DFT results

Formula  System  Functional  Remark  Transition-state energy (relative to the separated reactants) [eV]
amorphous HfO2 with adsorbed O-Co(C5H5)* (OH density 6.7 per nm²) from the reaction of cobaltocene (CoCp2) with O-H* that releases cyclopentadiene  reaction Co(C5H5)* + H2 → CoH* + CpH, 1.19 nm² periodic slab model  HSE06-D3(BJ)//r²SCAN+rVV10  not checked against measurements; a spin crossing wasn't calculated; its electronic state is in doubt; one patch of a glass that a learned potential made; the precursor's own reaction is doubtful; the reference surface relaxed to a lower form  1.59